Simulation summary

formula; case; functional; remark; energy of reaction with all species adsorbed separately [eV]
reaction MoCp(CO)2(NO)* + H* → Mo(CO)2(NO)* + CpH* on Mo(321); -; RPBE//rev-vdW-DF2; this method puts whole depositions too far uphill; 0.28
the reaction Ru(acac)(CO)* → Ru(acac)* + CO* on Ru(10-15); acac: acetylacetonate; rev-vdW-DF2; this method puts whole depositions too far uphill; -0.11